First-principles data

Zr2Ru3NiSi2Ge (space group Amm2)
functional: GGA-PBEsol
remark: doubtful: the cell and its end members may not have kept one structure
energy of mixing from Zr2Ru3NiSi3 and Zr2Ru3NiGe3 in the Amm2 structure: 21.36 meV/atom